{"formula": "MeCHO adsorbed on bare α-MoO3(010)", "case": "coverage 0.77 per nm², intact", "xc": "r2SCAN+rVV10", "remark": "at best metastable, as a reacted form is lower in r2SCAN+rVV10", "closest nonbonded contact between adsorbate O and surface Mo [Å]": 3.20, "maximum change in C–C bond length upon adsorption [Å]": -0.009, "largest Δd(C-O) on adsorption [Å]": 0.007, "largest Δd(C-H) on adsorption [Å]": -0.005}